Computed values

Cd3Zn3P4 (P-42m) by DFT (PBE) (remark: doubtful) -> density of states within about 0.2 eV of the Fermi level 0.112 states/eV per atom
PbHfNP, two-dimensional structure, strained -3% along both in-plane axes by DFT-LDA -> density of states within about 0.2 eV of the Fermi level 0.497 states/eV per atom
Zr3Al (Pm-3n), in the Nb3Al lattice by DFT (PBE) (remark: doubtful) -> density of states within about 0.2 eV of the Fermi level 0.970 states/eV per atom
Pt2Ni2GeSi3 (Pm), (100) in-plane biaxial strain of +0.8% by DFT (PBEsol) -> density of states within about 0.2 eV of the Fermi level 0.349 states/eV per atom, mean in-plane stress, positive in tension 1.837 GPa
MnP-type iron(III) phosphide by DFT (PBEsol) (remark: doubtful) -> density of states within about 0.2 eV of the Fermi level 0.266 states/eV per atom
Mn4Te3Se (Pm-3m) by DFT (PBE) (remark: not the ground state) -> density of states within about 0.2 eV of the Fermi level 0.614 states/eV per atom, spin polarisation near the Fermi level -23.86 %, largest spin moment on one atom 4.132 μB
La4InSnSi4 (P4/m), 1.5 GPa by r2SCAN meta-GGA -> density of states within about 0.2 eV of the Fermi level 0.428 states/eV per atom
Sn2Si2CGe3 (R3m), (0001) in-plane biaxial strain of -2% by DFT (PBEsol) -> density of states within about 0.2 eV of the Fermi level 0.119 states/eV per atom, energy relative to the unstrained cell 9.551 meV/atom, mean in-plane stress, positive in tension -3.561 GPa
Y4AgHg2In (R-3m), shear strain of +3.38% between the [0001] and [11-20] directions by DFT (PBEsol) -> density of states within about 0.2 eV of the Fermi level 1.041 states/eV per atom, energy relative to the unstrained cell 2.194 meV/atom, shear stress 0.833 GPa
TiTaGe2 (Pmm2) by DFT (PBE) -> density of states within about 0.2 eV of the Fermi level 0.445 states/eV per atom, mean Fermi velocity 6.114 10⁵ m/s
WPtS4 (P-6m2), at 1.5 GPa by rev-vdW-DF2 -> density of states within about 0.2 eV of the Fermi level 0.546 states/eV per atom
CdHgAsCl (P3m1) by r2SCAN meta-GGA -> density of states within about 0.2 eV of the Fermi level 0.129 states/eV per atom
WNbS3Te (P3m1), +2.4% biaxial strain in (0001), no Poisson relaxation by r2SCAN meta-GGA -> density of states within about 0.2 eV of the Fermi level 0.762 states/eV per atom
GeGa2S4 (R-3m), 2 GPa by rev-vdW-DF2 -> density of states within about 0.2 eV of the Fermi level 0.144 states/eV per atom
InAgO (P4/mmm) by AM05 -> density of states within about 0.2 eV of the Fermi level 0.168 states/eV per atom, mean Fermi velocity 7.079 10⁵ m/s
theta-CuGa2, (001) in-plane biaxial strain of +4.5% by PBE+D3(BJ) -> density of states within about 0.2 eV of the Fermi level 0.324 states/eV per atom, mean in-plane stress, positive in tension 4.918 GPa
Li2Mg3As2S (P4/mmm) by r2SCAN+D3(BJ) -> density of states within about 0.2 eV of the Fermi level 0.169 states/eV per atom
columbium carbide (P63/mmc), 10 GPa by DFT (PBE) -> density of states within about 0.2 eV of the Fermi level 0.444 states/eV per atom, mean Fermi velocity 5.935 10⁵ m/s, enthalpy relative to the zinc blende structure -482.7 meV/atom
WC-type vanadium(III) nitride by DFT (PBE) (remark: doubtful) -> density of states within about 0.2 eV of the Fermi level 0.150 states/eV per atom
nickeline (NiAs) (P63/mmc), at 10 GPa by DFT (PBEsol) -> density of states within about 0.2 eV of the Fermi level 0.528 states/eV per atom, mean Fermi velocity 5.575 10⁵ m/s
bcc metallic silver by DFT (PBEsol) -> density of states within about 0.2 eV of the Fermi level 0.279 states/eV per atom, mean Fermi velocity 13.73 10⁵ m/s, elastic constant C11 109.9 GPa, elastic constant C12 120.5 GPa, elastic constant C44 67.29 GPa
Ni3Cu3Al2 (R-3m), in the Ni3Cu3Sn2 lattice by DFT (PBEsol) -> density of states within about 0.2 eV of the Fermi level 0.582 states/eV per atom
InBSbAs (P3m1) by r2SCAN meta-GGA -> density of states within about 0.2 eV of the Fermi level 0.378 states/eV per atom, mean Fermi velocity 7.868 10⁵ m/s
NiSi2 (Fm-3m), +3% biaxial strain in the (110) plane by DFT (PBE) -> density of states within about 0.2 eV of the Fermi level 0.317 states/eV per atom, mean Fermi velocity 6.358 10⁵ m/s